DFT results

Formula; Space group; Case; Functional; Theoretical widest gap near the Fermi level [eV]; Theoretical gap between filled and empty levels [eV]
In2AlPAs2; I-4m2; neutral In vacancy, 30-atom cell; BLYP+D3(BJ); 0.775; 0.000